compound & case & method & remark & result \\
\hline
vitreous AlN & reaction Al-N + HF → Al-F + H-N of one molecule with one Al-N bond, at one 2.09 Å bond picked for a low transition state, with the attacked Al bonded to 4 N, and the leaving N to 4 Al at angles of 107°, 107° and 130° to the bond & PBE0-D3(BJ) on r2SCAN+rVV10 geometries & a learned potential made the glass; the molecule falls apart with no barrier & calculated gap of the cell at Γ (in the product) 4.48 eV \\
hydrogenated amorphous silicon carbide (SiC:H) with 42% H (modelled as Si40C44H60) & reaction Si-H + NH3 → Si-NH2 + H2 of one molecule with one Si-H bond, at one 1.49 Å bond picked for a low transition state, with the attacked Si bonded to 1 H and 3 C, and the leaving H to 1 Si & r2SCAN+rVV10 & the glass is a bond-switching model & calculated gap of the cell at Γ (before the molecule comes) 2.92 eV; calculated gap of the cell at Γ (with the molecule beside it, before it reacts) 2.93 eV; calculated gap of the cell at Γ (in the product) 2.94 eV \\
organosilicate glass (SiCOH) with two methyl groups to three Si (modelled as Si27C18O45H54) & reaction Si-O + CH3OH → Si-OCH3 + H-O of one molecule with one Si-O bond, at one 1.62 Å bond picked as typical, with the attacked Si bonded to 4 O, and the leaving O to 2 Si at an angle of 145° to the bond & PBE0-D3(BJ) on r2SCAN+rVV10 geometries & the glass is a bond-switching model & calculated gap of the cell at Γ (before the molecule comes) 7.88 eV; calculated gap of the cell at Γ (with the molecule beside it, before it reacts) 7.15 eV; calculated gap of the cell at Γ (at the transition state) 7.63 eV; calculated gap of the cell at Γ (in the product) 7.98 eV \\
SiBCN (amorphous, 8 at% H, model formula Si$_{28}$B$_{24}$N$_{54}$C$_8$H$_{10}$) & reaction B-C + H2O → B-OH + H-C of one molecule with one B-C bond, at one 1.64 Å bond picked for a low transition state and for a low product, with the attacked B bonded to 1 N and 2 C, and the leaving C to 2 B and 2 Si at angles of 91°, 117° and 121° to the bond & r2SCAN+rVV10 & the glass is a bond-switching model; this glass's gap and easiest reactions may be those of defects; the molecule splits at another bond first & calculated gap of the cell at Γ (in the product) 2.21 eV \\
amorphous SiCN:H with a hydrogen content of 39 at.% (simulation cell Si$_{36}$N$_{22}$C$_{28}$H$_{54}$) & reaction Si-H + H2O → Si-OH + H2 of one molecule with one Si-H bond, at one 1.5 Å bond picked as typical, with the attacked Si bonded to 1 H, 1 N and 2 C, and the leaving H to 1 Si & PBE0-D3(BJ) on r2SCAN+rVV10 geometries & the glass is a bond-switching model & calculated gap of the cell at Γ (before the molecule comes) 5.49 eV; calculated gap of the cell at Γ (with the molecule beside it, before it reacts) 5.50 eV; calculated gap of the cell at Γ (at the transition state) 5.52 eV; calculated gap of the cell at Γ (in the product) 5.52 eV \\
vitreous La$_2$Si$_2$O$_7$ & reaction La-O + H2O → La-OH + H-O of one molecule with one La-O bond, at one 2.36 Å bond picked for a low product, with the attacked La bonded to 7 O, and the leaving O to 3 La at angles of 109° and 110° to the bond & PBE0-D3(BJ) on r2SCAN+rVV10 geometries & a learned potential made the glass; the molecule falls apart with no barrier; the attacked bond doesn't fully break & calculated gap of the cell at Γ (in the product) 6.82 eV \\
amorphous SiO2 & reaction Si-O + HBr → Si-Br + H-O of one molecule with one Si-O bond, at one 1.6 Å bond picked as typical, with the attacked Si bonded to 4 O, and the leaving O to 2 Si at an angle of 165° to the bond & PBE0-D3(BJ) on r2SCAN+rVV10 geometries & a learned potential made the glass; the attacked bond doesn't fully break & calculated gap of the cell at Γ (at the transition state) 5.67 eV; calculated gap of the cell at Γ (in the product) 6.27 eV \\
vitreous Si$_4$O$_5$N$_2$ & reaction Si-N + NH3 → Si-NH2 + H-N of one molecule with one Si-N bond, at one 1.81 Å bond picked for a low transition state, with the attacked Si bonded to 2 O and 2 N, and the leaving N to 3 Si at angles of 86° and 150° to the bond & r2SCAN+rVV10 & a learned potential made the glass & calculated gap of the cell at Γ (before the molecule comes) 4.91 eV; calculated gap of the cell at Γ (with the molecule beside it, before it reacts) 4.57 eV; calculated gap of the cell at Γ (at the transition state) 4.14 eV; calculated gap of the cell at Γ (in the product) 4.62 eV \\
borophosphosilicate glass (Si$_{28}$B$_6$P$_4$O$_{75}$, B:P:Si = 3:2:14) & reaction Si-O + HF → Si-F + H-O of one molecule with one Si-O bond, at one 1.6 Å bond picked for a low transition state, with the attacked Si bonded to 4 O, and the leaving O to 2 Si at an angle of 138° to the bond & PBE0-D3(BJ) on r2SCAN+rVV10 geometries & the glass is a bond-switching model & calculated gap of the cell at Γ (before the molecule comes) 7.63 eV; calculated gap of the cell at Γ (with the molecule beside it, before it reacts) 7.64 eV; calculated gap of the cell at Γ (in the product) 7.62 eV \\
vitreous Si$_3$N$_4$ & reaction Si-N + H2 → Si-H + H-N of one molecule with one Si-N bond, at one 1.74 Å bond picked as typical, with the attacked Si bonded to 4 N, and the leaving N to 3 Si at angles of 109° and 130° to the bond & PBE0-D3(BJ) on r2SCAN+rVV10 geometries & a learned potential made the glass & calculated gap of the cell at Γ (before the molecule comes) 4.89 eV; calculated gap of the cell at Γ (with the molecule beside it, before it reacts) 4.91 eV \\
SiOCN (amorphous, 11 at% H, model formula Si$_{40}$O$_{40}$N$_{18}$C$_{10}$H$_{14}$) & reaction Si-O + H2 → Si-H + H-O of one molecule with one Si-O bond, at one 1.66 Å bond picked for a low product, with the attacked Si bonded to 2 O, 1 N and 1 C, and the leaving O to 2 Si at an angle of 172° to the bond & PBE0-D3(BJ) on r2SCAN+rVV10 geometries & the glass is a bond-switching model & calculated gap of the cell at Γ (before the molecule comes) 6.46 eV; calculated gap of the cell at Γ (with the molecule beside it, before it reacts) 6.49 eV; calculated gap of the cell at Γ (at the transition state) 6.51 eV; calculated gap of the cell at Γ (in the product) 6.60 eV \\
Si$_{30}$B$_8$O$_{72}$ model of borosilicate glass with four B for every 15 Si & reaction Si-O + H2O → Si-OH + H-O of one molecule with one Si-O bond, at one 1.62 Å bond picked as typical, with the attacked Si bonded to 4 O, and the leaving O to 2 Si at an angle of 136° to the bond & PBE0-D3(BJ) on r2SCAN+rVV10 geometries & the glass is a bond-switching model & calculated gap of the cell at Γ (before the molecule comes) 8.25 eV; calculated gap of the cell at Γ (with the molecule beside it, before it reacts) 7.63 eV; calculated gap of the cell at Γ (in the product) 8.27 eV \\
amorphous SiO$_2$ with one OH group per six Si atoms (Si$_{36}$O$_{75}$H$_6$ model) & reaction Si-O + H2O → Si-OH + H-O of one molecule with one Si-O bond, at one 1.63 Å bond picked for a low transition state, with the attacked Si bonded to 4 O, and the leaving O to 2 Si at an angle of 138° to the bond & r2SCAN+rVV10 & the glass is a bond-switching model & calculated gap of the cell at Γ (before the molecule comes) 6.21 eV; calculated gap of the cell at Γ (with the molecule beside it, before it reacts) 5.51 eV; calculated gap of the cell at Γ (at the transition state) 5.97 eV; calculated gap of the cell at Γ (in the product) 6.11 eV \\
amorphous SiCN:H with a hydrogen content of 21 at.% (simulation cell Si$_{46}$N$_{32}$C$_{26}$H$_{28}$) & reaction Si-N + NH3 → Si-NH2 + H-N of one molecule with one Si-N bond, at one 1.84 Å bond picked for a low transition state, with the attacked Si bonded to 1 N and 3 C, and the leaving N to 3 Si at angles of 84° and 132° to the bond & PBE0-D3(BJ) on r2SCAN+rVV10 geometries & the glass is a bond-switching model; this glass's gap and easiest reactions may be those of defects & calculated gap of the cell at Γ (before the molecule comes) 4.65 eV; calculated gap of the cell at Γ (with the molecule beside it, before it reacts) 4.65 eV; calculated gap of the cell at Γ (at the transition state) 4.62 eV; calculated gap of the cell at Γ (in the product) 4.71 eV \\
Si$_{30}$C$_{10}$O$_{55}$H$_{30}$ supercell representing OSG (SiCOH) with 1 terminal methyl per 3 Si & reaction Si-O + H2O → Si-OH + H-O of one molecule with one Si-O bond, at one 1.62 Å bond picked as typical, with the attacked Si bonded to 4 O, and the leaving O to 2 Si at an angle of 132° to the bond & PBE0-D3(BJ) on r2SCAN+rVV10 geometries & the glass is a bond-switching model & calculated gap of the cell at Γ (before the molecule comes) 7.95 eV; calculated gap of the cell at Γ (with the molecule beside it, before it reacts) 7.73 eV; calculated gap of the cell at Γ (at the transition state) 7.80 eV; calculated gap of the cell at Γ (in the product) 7.97 eV \\
vitreous HfO$_2$ & reaction Hf-O + H2 → Hf-H + H-O of one molecule with one Hf-O bond, at one 2.17 Å bond picked as typical, with the attacked Hf bonded to 7 O, and the leaving O to 4 Hf at angles of 101°, 106° and 130° to the bond & r2SCAN+rVV10 & a learned potential made the glass; the attacked bond doesn't fully break & calculated gap of the cell at Γ (at the transition state) 3.31 eV; calculated gap of the cell at Γ (in the product) 3.13 eV \\